Calculations on a Zn atom (with a share of the trapped electrons; neighbours O at 1.94, 1.96 and 2.09 Å; nearest metal In at 2.66 Å; 1.96 Å from the defect) at an O vacancy (charge 0; the missing O was bonded to 1 In, 2 Ga and 1 Zn; nearest metals In at 1.6 Å, Zn at 2.0 Å, Ga at 2.3 Å, Ga at 2.5 Å and Ga at 2.8 Å) in amorphous InGaZnO4 with r2SCAN ΔSCF (remark: not checked against measurements; a learned potential made the glass) yield an E$_B$(Zn 2p) − ⟨E$_B$(Zn 2p, defect-free film)⟩ of -0.23 eV.